DFT results

TASK run on Sn on Ga's site near the interface of amorphous Al2O3 on β-Ga2O3(-201), 0.5 Å into the β-Ga2O3 from interface 1 (remark: one site in one model; a metastable level in HSE06; the same calculation in HSE06 missed its lab check) finished: ε(0/-1) above the β-Ga2O3 valence band maximum = 3.99 eV
hybrid DFT (HSE06) run on near-interfacial V_O center in the SiO2 (amorphous)/β-Ga2O3(-201) stack, 6.1 Å from interface 1 on the β-Ga2O3 side, 4-fold Ga-coordinated site (remark: one site in one model; a metastable level; not converged with the cell's size; this method missed its lab check) finished: ε(+2/+1) above the β-Ga2O3 valence band maximum = 3.80 eV, transition level below conduction band of β-Ga2O3 (+2/+1) = 0.39 eV, E(+2/+1) − EV, with EV of amorphous SiO2 = 4.62 eV, EC − Et (+2/+1, a-SiO2) = 2.85 eV